First-principles data

Formula & Symmetry & Functional & Remark & Result \\
\hline
LiAgBiAsO6 & R3 & r²SCAN & doubtful: the gap is so narrow that the bands may be crossed or inverted & theoretical E_g 0.11 eV \\
Al2NP & Pmc21 & SCAN & doubtful: it includes the strain energy of another functional's geometry & E_form -1.02 eV atom⁻¹ \\